Simulation summary

crystal  functional  remark  log10 of the forward rate coefficient in s⁻¹ per surface site at 200 °C, for unit coverages of the reactants  log10 of the forward rate coefficient in s⁻¹ per surface site at 300 °C, for unit coverages of the reactants  log10 of the forward rate coefficient in s⁻¹ per surface site at 400 °C, for unit coverages of the reactants
reaction Ru(C2H5)Cp(CO)2* + O* → Ru(C2H5)Cp(CO)* + CO2* on Ru(10-11)  harmonic transition-state theory on r2SCAN+rVV10//rev-vdW-DF2  the same calculation in rev-vdW-DF2 missed its lab check on barriers; the saddle is only one stage's, and another may be higher; the barrier may be far too high, as the path may not begin at the reactant's lowest pose; DFT didn't follow the whole path  -6.0  -2.7  -0.4